When Cu2TiO4 (copper titanium oxide) [No. 10] is calculated with r2SCAN, the V/N is 10.7 Å³ per atom.
When ScGe3N5 [No. 4] is calculated with r2SCAN, the net magnetic moment μ is 0.00 Bohr magnetons per atom.
We ran r²SCAN+rVV10 on ZrTaV2Se6 (zirconium tantalum vanadium selenide) [No. 26] and found that its enthalpy of formation is -1.15 eV per atom.
When ZrWS5 (zirconium tungsten sulfide) [No. 1] is calculated with r²SCAN+rVV10, the V/N is 20.3 Å³ per atom.
When TiWS4 (titanium tungsten sulfide) [No. 8] (spin polarization neglected) is calculated with r²SCAN+rVV10, the V/N is 18.8 Å³ per atom.
We ran r2SCAN on Tl3LuCd4Zn6Mn2Sc2S18 [No. 164] and found that its V/N is 22.5 Å³ per atom.
We ran r2SCAN on the (013) surface of MgSi [P21/m] and found that its surface formation energy is 0.66 J/m2.
We ran AFQMC on cohesion (with the RPA's size correction) on rock salt scandium nitride [No. 225] and found that its AFQMC cohesive energy is 6.40 eV per atom and its ratio of the correlation contribution to the total cohesive energy is 38 %. When ScN (Fm-3m) is measured, the cohesive energy is 6.7 eV per atom (rock-salt).
We ran PBEsol+DMFT at 600 K on KNi2O4 [P21/m] (double counting: following, kelvin: 600) and found that its relative spectral weight of the magnetic ions at the poorer edge of that gap is 0.00 %.
We ran r2SCAN on CuV8O20 [Amm2] (remark: the magnetic order is undecided) and found that its largest site-resolved magnetic moment is 0.19 μB, its saturation magnetization is 0.03 T, its absolute value of the spin polarization at E_F is 96 % and its E(lowest non-FM order) − E(FM) is 0.5 meV per magnetic atom.
When a (101)-oriented surface of BaMgZnP2 (barium magnesium zinc phosphide) [No. 62] is calculated with r2SCAN (remark: may be polar), the surface formation energy is 0.81 J/m2.
When La13Gd3O23 (lanthanum gadolinium oxide) [No. 156] is calculated with HSE06, the calculated E_g is 1.29 eV.